{"formula": "Be-doped monoclinic ZrO2 (P21/c) with Be on 3.12% of cation sites and charge-compensating vacancies on 1.56% of O sites", "case": "polar-phase (001) in-plane lattice, ε_∥ = -2%, this phase in its lowest-energy epitaxial orientation, single quasirandom Zr31BeO63 supercell", "xc": "r2SCAN", "remark": "not checked against measurements", "smallest pseudocubic lattice constant [Å]": 4.987, "median of the three pseudocubic lattice parameters [Å]": 5.180, "largest pseudocubic lattice parameter [Å]": 5.392}
{"formula": "monoclinic (P21/c) ZrO2 with La on 3.12% of the cation sites, Al on 3.12% of the cation sites and compensating vacancies on 1.56% of the O sites", "case": "stress-free, one quasi-random Zr30LaAlO63 cell", "xc": "r2SCAN", "remark": "not checked against measurements", "smallest pseudocubic lattice constant [Å]": 5.157, "median of the three pseudocubic lattice parameters [Å]": 5.209, "largest pseudocubic lattice parameter [Å]": 5.345}
{"formula": "Er-doped monoclinic Hf0.5Zr0.5O2 (P21/c) with Er on 6.25% of cation sites and charge-compensating vacancies on 1.56% of O sites", "case": "polar-phase (111) in-plane lattice, ε_∥ = +2%, this phase in its lowest-energy epitaxial orientation, single quasirandom Hf15Zr15Er2O63 supercell", "xc": "r²SCAN+rVV10", "remark": "not checked against measurements", "smallest pseudocubic lattice constant [Å]": 4.982, "median of the three pseudocubic lattice parameters [Å]": 5.133, "largest pseudocubic lattice parameter [Å]": 5.326}
{"formula": "Ga-doped monoclinic Hf0.5Zr0.5O2 (P21/c) with Ga on 12.5% of cation sites and charge-compensating vacancies on 3.12% of O sites", "case": "polar-phase (111) in-plane lattice, ε_∥ = 0%, this phase in its lowest-energy epitaxial orientation, single quasirandom Hf14Zr14Ga4O62 supercell", "xc": "r²SCAN+rVV10", "remark": "not checked against measurements; the monoclinic phase is strongly distorted", "smallest pseudocubic lattice constant [Å]": 5.064, "median of the three pseudocubic lattice parameters [Å]": 5.144, "largest pseudocubic lattice parameter [Å]": 5.372}